Calculated properties

Formula & Space group & Theory & Result \\
\hline
Bi$_2$ZnO$_6$ & P$\bar{3}$1m & DFT-r2SCAN & elastic constant (C11) 229 GPa; elastic constant (C12) 140 GPa; elastic constant (C13) 75.4 GPa; elastic constant (C33) 134 GPa; elastic constant (C44) 39.8 GPa; elastic constant (C15) 18.9 GPa \\
Sc$_3$P$_2$Se & P6$_3$/mmc & DFT-r2SCAN & elastic constant (C11) 180 GPa; elastic constant (C12) 53.8 GPa; elastic constant (C13) 58.2 GPa; elastic constant (C33) 180 GPa; elastic constant (C44) 77.2 GPa \\
Ba4AgCuO6 & Cmcm & DFT-r2SCAN & elastic constant (C11) 174 GPa; elastic constant (C12) 62.0 GPa; elastic constant (C13) 56.3 GPa; elastic constant (C22) 123 GPa; elastic constant (C23) 51.3 GPa; elastic constant (C33) 115 GPa \\
Cs$_5$BrCl$_4$ & I4/m & r²SCAN+rVV10 & elastic constant (C11) 33.5 GPa; elastic constant (C12) 9.4 GPa; elastic constant (C13) 4.0 GPa; elastic constant (C33) 38.7 GPa; elastic constant (C44) 2.5 GPa; elastic constant (C66) 7.9 GPa \\
B2 YbZn & - & DFT-r2SCAN & elastic constant (C11) 76.1 GPa; elastic constant (C12) 35.6 GPa; elastic constant (C44) 44.8 GPa \\
Nb$_5$Sn & Cmmm & DFT-r2SCAN & elastic constant (C11) 230 GPa; elastic constant (C12) 135 GPa; elastic constant (C13) 137 GPa; elastic constant (C22) 254 GPa; elastic constant (C23) 128 GPa; elastic constant (C33) 241 GPa \\
SrLa$_4$Al$_4$TiO$_{15}$ & Cmmm & DFT-r2SCAN & elastic constant (C11) 397 GPa; elastic constant (C12) 83.7 GPa; elastic constant (C13) 131 GPa; elastic constant (C22) 403 GPa; elastic constant (C23) 133 GPa; elastic constant (C33) 357 GPa \\
La$_2$Ni$_2$Te & P$\bar{6}$m2 & r²SCAN+rVV10 & elastic constant (C11) 99.1 GPa; elastic constant (C12) 61.6 GPa; elastic constant (C13) 53.7 GPa; elastic constant (C33) 128 GPa; elastic constant (C44) 10.4 GPa \\
C10H14INO3 & P-1 & r²SCAN+rVV10 & elastic constant (C45) 0.4 GPa; elastic constant (C46) 0.7 GPa; elastic constant (C56) -2.5 GPa \\
MgCoNi & Amm2 & DFT-r2SCAN & elastic constant (C11) 241 GPa; elastic constant (C12) 78.9 GPa; elastic constant (C13) 70.0 GPa; elastic constant (C22) 227 GPa; elastic constant (C23) 82.4 GPa; elastic constant (C33) 218 GPa \\
NbGaSb & P4/nmm & DFT-r2SCAN & elastic constant (C11) 202 GPa; elastic constant (C12) 99.6 GPa; elastic constant (C13) 74.4 GPa; elastic constant (C33) 229 GPa; elastic constant (C44) 92.6 GPa; elastic constant (C66) 128 GPa \\
LaYbS3 & Cmcm & DFT-r2SCAN & elastic constant (C11) 148 GPa; elastic constant (C12) 42.6 GPa; elastic constant (C13) 42.1 GPa; elastic constant (C22) 92.8 GPa; elastic constant (C23) 66.0 GPa; elastic constant (C33) 122 GPa \\
Ca$_4$YS$_5$ & I4/mmm & DFT-r2SCAN & elastic constant (C11) 129 GPa; elastic constant (C12) 55.7 GPa; elastic constant (C13) 23.3 GPa; elastic constant (C33) 153 GPa; elastic constant (C44) 37.4 GPa; elastic constant (C66) 68.6 GPa \\
B4CuO10Tm2 & P2_1/c, no. 14 & DFT-r2SCAN & elastic constant (C44) 132 GPa; elastic constant (C55) 118 GPa; elastic constant (C66) 105 GPa; elastic constant (C15) -11.8 GPa; elastic constant (C25) -3.5 GPa; elastic constant (C35) -1.3 GPa \\
Bi$_5$Al$_3$Br$_{12}$ & R$\bar{3}$c & r²SCAN+rVV10 & elastic constant (C11) 28.2 GPa; elastic constant (C12) 15.5 GPa; elastic constant (C13) 13.5 GPa; elastic constant (C33) 30.2 GPa; elastic constant (C44) 3.9 GPa; elastic constant (C14) 1.3 GPa \\
Cr$_3$NiP$_4$ & Pm & DFT-r2SCAN & elastic constant (C11) 293 GPa; elastic constant (C12) 38.1 GPa; elastic constant (C13) 76.7 GPa; elastic constant (C22) 153 GPa; elastic constant (C23) 53.3 GPa; elastic constant (C33) 275 GPa \\
Cs$_2$NaGaF$_6$ & R$\bar{3}$m & DFT-r2SCAN & elastic constant (C11) 67.2 GPa; elastic constant (C12) 26.6 GPa; elastic constant (C13) 24.6 GPa; elastic constant (C33) 71.8 GPa; elastic constant (C44) 18.9 GPa; elastic constant (C14) -2.4 GPa \\
C13H23BN2 & P21 & r²SCAN+rVV10 & elastic constant (C44) 5.6 GPa; elastic constant (C55) 7.7 GPa; elastic constant (C66) 4.5 GPa; elastic constant (C15) -1.5 GPa; elastic constant (C25) -0.8 GPa; elastic constant (C35) 0.1 GPa \\
HfZr$_2$TiCu$_2$ & P4mm & DFT-r2SCAN & elastic constant (C11) 190 GPa; elastic constant (C12) 69.1 GPa; elastic constant (C13) 100 GPa; elastic constant (C33) 167 GPa; elastic constant (C44) 64.1 GPa; elastic constant (C66) 43.5 GPa \\
Tl3Sr2PaS6 & C2/m & r²SCAN+rVV10 & elastic constant (C11) 76.0 GPa; elastic constant (C12) 24.2 GPa; elastic constant (C13) 29.8 GPa; elastic constant (C22) 72.4 GPa; elastic constant (C23) 26.3 GPa; elastic constant (C33) 65.7 GPa \\
La$_4$AgCu$_6$S$_{10}$ & P$\bar{1}$ & DFT-r2SCAN & elastic constant (C44) 39.5 GPa; elastic constant (C55) 29.1 GPa; elastic constant (C66) 34.7 GPa; elastic constant (C14) 1.5 GPa; elastic constant (C15) -3.4 GPa; elastic constant (C16) -2.1 GPa \\
C8H6AgN3 & P21/c & r²SCAN+rVV10 & elastic constant (C44) 18.3 GPa; elastic constant (C55) 3.4 GPa; elastic constant (C66) 4.3 GPa; elastic constant (C15) 0.4 GPa; elastic constant (C25) -1.7 GPa; elastic constant (C35) 0.6 GPa \\
YCo3P2 & Pmmn & DFT-r2SCAN & elastic constant (C11) 275 GPa; elastic constant (C12) 139 GPa; elastic constant (C13) 107 GPa; elastic constant (C22) 319 GPa; elastic constant (C23) 112 GPa; elastic constant (C33) 343 GPa \\
BaPtGaSn$_2$ & I4mm & DFT-r2SCAN & elastic constant (C11) 114 GPa; elastic constant (C12) 33.7 GPa; elastic constant (C13) 50.6 GPa; elastic constant (C33) 114 GPa; elastic constant (C44) 36.1 GPa; elastic constant (C66) 33.3 GPa \\